Computed values

(CH₃)₂NNH₂ adsorbate on Ru(0001) with a preadsorbed Me-amd density of 3.1 nm⁻², 1.59 nm² cell, Me-amd: N,N'-dimethylacetamidinate by r2SCAN+rVV10//rev-vdW-DF2 (remark: the same calculation in rev-vdW-DF2 missed its lab check on clean surfaces; the clean surface's cell may differ in width) => ΔΔE_ads vs. clean surface (positive = weaker binding) 1.45 eV
gas–solid reaction 5 Ti(C₆H₆)₂(g) + 3 SiCl₄(g) + 6 H₂(g) → Ti₅Si₃(s) + 10 C₆H₆(g) + 12 HCl(g) by r2SCAN+rVV10//rev-vdW-DF2 (remark: this method missed its lab check, putting depositions too far uphill) => electronic energy change of the reaction, ΔE 3.90 eV, Gibbs free energy of reaction at 200 °C and 1 bar partial pressure of each gas -1.68 eV, Gibbs free energy of reaction at 300 °C and 1 bar partial pressure of each gas -2.87 eV, Gibbs free energy of reaction at 400 °C and 1 bar partial pressure of each gas -4.04 eV
europium-doped tetragonal Hf₀.₅Zr₀.₅O₂ (space group P42/nmc) with Eu on 12.5% of its cation sites and compensating vacancies on 3.12% of its O sites, zero external stress, random alloy modelled by one Hf₁₄Zr₁₄Eu₄O₆₂ SQS by r2SCAN (remark: not checked against measurements; the tetragonal cell is distorted, and is tetragonal only on average; nearer to cubic than to tetragonal) => smallest of the three pseudocubic lattice parameters 5.141 Å, middle pseudocubic lattice parameter 5.156 Å, long-axis lattice parameter of the pseudocubic cell 5.159 Å
initially bare Rh(111), after adsorbing 4.0 N per nm², 0.75 nm² cell by r2SCAN+rVV10 (remark: from a provisional projection; its electronic state is in doubt; r2SCAN+rVV10's magnetism here may be an artefact) => mean N-Rh ICOHP (added N bonded to 3 Rh, in an hcp hollow) -5.02 eV, mean N-Rh bond order ICOBI (added N bonded to 3 Rh, in an hcp hollow) 0.77
IrSi [Pnma], F at a vacancy trap on the Ir sublattice, F adjacent to 1 Si and 1 Ir, including the cost of creating the vacancy, HF as F source with H₂ as by-product, elemental reservoir for the removed Ir by PBEsol on rescaled r2SCAN geometries (remark: not checked against measurements) => solution energy E_sol excluding zero-point energy 2.94 eV, ZPE-corrected solution energy (ZPE from r2SCAN) 2.90 eV
reaction AlCpI2* → AlI2* + (Cp)* on Al-terminated Ni2Al3(10-11) by RPBE//rev-vdW-DF2 => saddle-point energy with respect to the gaseous reactant -0.66 eV
Ga₂O₃ with an amorphous structure, O atom (bonded to 3 Ga; 2.86 Å from the defect) at an O vacancy holding one H (charge -1; as H on metal; the missing O was bonded to 3 Ga; nearest metals Ga at 2.0 Å, Ga at 2.0 Å, Ga at 2.6 Å, Ga at 2.7 Å and Ga at 3.0 Å) by LAK on r2SCAN geometries (remark: such values missed their lab check; a learned potential made the glass; metals trap two of the electrons) => C_Q(¹⁷O) 4.85 MHz
amorphous In-Ga oxide (In:Ga = 1:2), Ga atom (bonded to 5 O at 1.86 to 2.06 Å) (the higher in coupling of 2 such), defect-free, quenched sample 8 by r2SCAN (remark: such values missed their lab check; a learned potential made the glass) => gallium-71 quadrupolar coupling C_Q -10.0 MHz, quadrupolar asymmetry 0.21
a-SiO₂ with 4.1 OH/nm², etch step (*O)2Si(OH)2 + HF(g) + HF(g) → (*O)2SiF(OH) + HF(g) + H2O(g) (HF replacing OH, with a second HF as the proton's relay), starting geometry around one Si atom: Si-O bonds of 1.60, 1.63, 1.64 and 1.64 Å, in a cell of 1.45 nm² by rev-vdW-DF2//r2SCAN+rVV10 (remark: not checked against measurements; one patch of a glass that a learned potential made; one site of one small amorphous model; the surface is metastable, as it has a lower form) => joint adsorption energy of both molecules prior to reaction, with negative values for bound states -1.25 eV, energy change of reaction, separated reactants to products after desorption -0.13 eV, ΔE (separated reactants → separated products, best site) -0.27 eV, energy of the adsorbed product state with respect to the separated reactants -0.94 eV, energy change on desorption of both gaseous products 0.81 eV
Al monomer at an A step (square microfacet) on Hf(0001) by transition-state theory on PBEsol (remark: the same calculation in r2SCAN+rVV10 missed its lab check on barriers) => ledge-diffusion hop rate per path along the step bottom at 25 °C 3200 s⁻¹, ledge-diffusion hop rate per path along the step bottom at 100 °C 230000 s⁻¹, ledge-diffusion hop rate per path along the step bottom at 250 °C 3.1e+07 s⁻¹, ledge-diffusion hop rate per path along the step bottom at 400 °C 4.7e+08 s⁻¹
a 4-atom Zn cluster on monolayer 1T-SnS2, lowest heaped or upright form by r2SCAN+rVV10 => r_min(Zn-Zn) within the cluster 2.38 Å, shortest distance to a surface S atom 2.41 Å, Bader charge transfer from the cluster to the support (positive when the cluster loses electrons) 1.32 e, cluster-projected net spin moment, Hirshfeld scheme 0.0 μB, cluster adhesion energy referenced to the unrelaxed gas-phase cluster in its supported shape (positive means bound) 3.47 eV
bulk GaF₃ crystal [R-3c], etch reaction GaF3(s) + 2 Hdmae(g) → GaF(dmae)2(g) + 2 HF(g) (dmae = 2-dimethylaminoethoxide) by ωB97M-V//r2SCAN+rVV10 (remark: only r2SCAN+rVV10 has a lab check's verdict) => overall ΔE per removed atom 1.33 eV
amorphous multicomponent oxide with In, Ga and Zn cations in a mole ratio of 2:1:2, O atom (bonded to 1 Ga and 2 Zn; 1.93 Å from the defect) at an O vacancy (charge +2; the missing O was bonded to 1 In and 3 Zn; nearest metals Zn at 1.9 Å, Zn at 2.4 Å, Zn at 2.4 Å, In at 2.6 Å and Zn at 3.1 Å) by r2SCAN (remark: not checked against measurements; a learned potential made the glass; without the cell's charged background, about 0.2 eV higher per unit of positive charge; with the core hole its sign may differ) => initial-state ΔBE(O 1s) vs. the O mean in the defect-free film -0.17 eV, O 1s binding energy shift without final-state effects, relative to the same atom in the absence of the defect -0.10 eV
H interstitial in amorphous In-Y-O (In:Y = 5:1), -1 charge, hydroxyl H on an O linked to In at 2.18 Å and Y at 2.42, 2.69 Å, next O at 1.83 Å from H by r2SCAN (remark: a learned potential made the glass; this method's wavenumbers just missed their lab check) => harmonic O–H stretch wavenumber 3388 cm⁻¹, length of the O–H bond 0.983 Å, Q_B(H) 0.59 e
C [Fd3̄m], N_C–N_C center, +1 charge state, D_3d symmetry by RPBE at r2SCAN's lattice => N–C separation averaged over 3 neighbouring C atoms around the defect's other N atom 1.479 Å, ⟨d(N–C)⟩ over 3 C neighbors of one of the defect's two N atoms 1.479 Å
nitrided SiO2 on the polar faces of 4H-SiC, N atom (bonded to 1 H at 1.03 Å and 3 Si at 1.87 to 1.96 Å; bonded to the added H; 0.9 Å into the 4H-SiC from the interface at the C face (000-1) of 4H-SiC) at interstitial H (charge +1; 0.1 Å into the amorphous SiO2 from the interface at the C face (000-1) of 4H-SiC) in a stack by PBEsol ΔSCF on HSE06 geometries (remark: atoms' shifts narrowly missed their lab check; one small model of the interface) => N 1s core-electron binding energy (CEBE) from the 4H-SiC VBM, with one-line calibration to experiment 399.45 eV
TiSi₂(111) surface reaction Ti(CH₃)Cl₃* → Ti(CH₂)Cl₃* + H* (C54 structure, Si-terminated slab, 5.9 at./nm² of preadsorbed I), periodic surface cell of 1.36 square nanometres by r2SCAN+rVV10//rev-vdW-DF2 (remark: the same calculation in rev-vdW-DF2 missed its lab check on clean surfaces' barriers; the layer has a lower arrangement that the search missed; the surface itself rearranges; it binds differently on the clean surface) => change in transition-state energy from the clean surface, with both energies relative to the gas 1.59 eV
m-HfO₂ (P21/c), epitaxial constraint: polar phase (101), biaxial strain +3%, orientation chosen by lowest energy for this phase by r2SCAN (remark: not checked against measurements) => energy relative to the polar o-phase (Pca2_1) film -61.6 meV per formula unit
HF-induced Si–C bond rupture in Si(OH)₃-CH₂SiH₃ (a molecular model of SiC or SiCO) in aqueous media, 3 further explicit waters, etchant at 1 mol/L, a second alternative to the lowest path found, direct path with no adduct by DLPNO-CCSD(T)/CBS//B3LYP-D4 plus ωB97M-V/SMD solvation (remark: this method missed its lab check) => Gibbs free energy barrier at 25 °C (largest rise from the reactants or any preceding minimum) 179.1 kJ mol⁻¹
reaction SiH₄* + Cl* → SiH₃* + HCl* on Si-terminated TaSi₂(101̄2) precovered with 9.2 Cl per nm², periodic surface cell of 1.53 square nanometres by optB88-vdW//rev-vdW-DF2 (remark: the same calculation in rev-vdW-DF2 missed its lab check on clean surfaces' barriers; the surface itself rearranges; an adsorbed state may be short-lived; the layer rearranges into a higher form than its reference, and a lower one may exist; the layer has a lower arrangement that the search missed; the barrier may be too high, as the path starts above the reactants' lowest state; may include a further rebuilding of the surface; the layer is metastable; only an estimate, as no saddle converged) => E_act vs. separately adsorbed reactants 4.01 eV
amorphous ternary oxide containing gallium and zinc in a mole ratio of 5 to 1, 12 O atoms (those within 4 Å of the defect) at an O vacancy (charge 0; the missing O was bonded to 2 Ga and 1 Zn; nearest metals Ga at 1.3 Å, Zn at 1.8 Å, Ga at 2.4 Å, Ga at 2.9 Å and Zn at 3.5 Å) by r2SCAN (remark: not checked against measurements; a learned potential made the glass) => average initial-state O 1s core-level binding energy shift relative to the same atoms in the defect-free structure 0.06 eV
Rh monomer at an A step (square microfacet) on Ag(111) by transition-state theory on r2SCAN+rVV10 (remark: this method missed its lab check on barriers; the adatom is metastable, as it's lower once it enters or rearranges the surface; the prefactor is assumed, and may be tenfold off) => Γ_ex per path for step descent at 25 °C 1.8e+10 s⁻¹, Γ_ex per path for step descent at 100 °C 4.2e+10 s⁻¹
amorphous multicomponent oxide with In, Ga and Zn cations in a mole ratio of 10:1:1, In atom (bonded to 6 O; 3.19 Å from the defect) at interstitial H (charge +1; as a hydroxyl; nearest metals In at 2.7 Å, In at 2.7 Å, In at 2.7 Å, In at 3.2 Å and In at 3.2 Å) by r2SCAN (remark: not checked against measurements; a learned potential made the glass; the structure isn't a minimum in HSE06; without the cell's charged background, about 0.2 eV higher per unit of positive charge; with the core hole its sign may differ) => initial-state ΔBE(In 1s) vs. the In mean in the defect-free film -0.88 eV, In 1s binding energy shift without final-state effects, relative to the same atom in the absence of the defect 0.07 eV
decomposition of surface-bound N₂O to surface-bound NO and N on Mo(110) with 2.9 coadsorbed (CH₃)₃CN per nm², periodic surface cell of 1.75 square nanometres by harmonic transition-state theory on optB88-vdW//rev-vdW-DF2 (remark: the same calculation in rev-vdW-DF2 missed its lab check on clean surfaces' barriers) => 300 °C reverse rate constant per site at unit coverages, log10(k/s⁻¹) -10.2, log10 of the reactive sticking probability at 300 °C, assuming no blocking by the layer 0.0
zincblende ZnS [F4̄3m], Nb_Zn defect by r2SCAN with HSE06 band edges (remark: less sure for a partly filled d or f shell; an unsure finite-size correction; the host's gap may be too narrow) => E(+3/+2) - E_VBM 0.35 eV, E_CBM - E(+3/+2) 3.03 eV
SiH₂SiH₂* dissociation to 2 SiH₂* on the Co/Si termination of CoSi₂(110) by harmonic transition-state theory on optB88-vdW//rev-vdW-DF2 (remark: the same calculation in rev-vdW-DF2 missed its lab check on barriers; the saddle has no imaginary mode on a rigid slab; the barrier may be far too high, as the path may not begin at the reactant's lowest pose) => lg(k_fwd/s⁻¹) at 200 °C 4.4, lg(k_fwd/s⁻¹) at 300 °C 6.0, lg(k_fwd/s⁻¹) at 400 °C 7.1, 300 °C reverse rate constant per site at unit coverages, log10(k/s⁻¹) 10.1
amorphous Ga-Zn oxide (Ga:Zn = 2:1), Zn atom (bonded to 3 O and 1 H; to 4 O without the defect; 1.90 Å from the defect) at interstitial H (charge -1; as H on metal; nearest metals Ga at 1.6 Å, Zn at 1.9 Å, Ga at 3.0 Å, Ga at 3.3 Å and Ga at 3.6 Å) by HSE06 on r2SCAN geometries (remark: such values missed their lab check; a learned potential made the glass; usually not the lowest form at this charge; includes a lasting rearrangement of the glass) => ⁶⁷Zn quadrupole coupling constant (C_Q) 35.5 MHz
reactant-side complex in the gas-phase protolytic ligand exchange YCl₃ + (CH₃)₃CNH₂ → Y((CH₃)₃CNH)Cl₂ + HCl, spin-zero state by ωB97M-V//ωB97X-D3(BJ) (remark: not checked against measurements) => 298 K enthalpy referenced to the isolated reactants -164.0 kJ mol⁻¹
amorphous multicomponent oxide with In, Ga and Zn cations in a mole ratio of 3:2:1, O atom (bonded to 2 In and 1 Ga at 1.85 to 2.17 Å), melt-quench model no. 6, without defects by HSE06 on r2SCAN geometries (remark: such values missed their lab check; a learned potential made the glass) => C_Q(¹⁷O) 5.30 MHz
Sr,Nb-codoped polar orthorhombic ZrO₂ (Pca2₁) with 3.12% Sr and 6.25% Nb on the cation sites, zero external stress, random alloy modelled by one Zr₂₉Nb₂SrO₆₄ SQS by r2SCAN+rVV10 (remark: not checked against measurements) => calculated energy gap (counting any defect levels) 3.53 eV
monoclinic ZrO2 [P21/c], C on O's site next to N on O's site, charge +3, on the O site with 3 Zr at 2.05 to 2.16 Å, atom: Zr with 5 O at 2.02 to 2.12 Å, 1 N at 2.37 Å and 1 C at 2.49 Å, 2.4 Å from the defect by r2SCAN ΔSCF (remark: such values missed their lab check, which had only other elements) => Zr 3d core-level shift relative to the perfect crystal 0.78 eV, Zr 3d initial-state CLS vs. defect-free bulk 0.79 eV, final-state relaxation contribution to the Zr 3d BE shift from the perfect-lattice value -0.01 eV
single hydrogen atom at an oxygen vacancy site in amorphous In-W-Zn oxide, cation ratio In:W:Zn = 3:1:2, q = +1, d(H–In) = 1.79 Å, 2.16 Å, d_min(H···O) = 2.71 Å by r2SCAN (remark: a learned potential made the glass; this method's wavenumbers just missed their lab check) => highest harmonic wavenumber of H 1550 cm⁻¹, Q_B(H) -0.42 e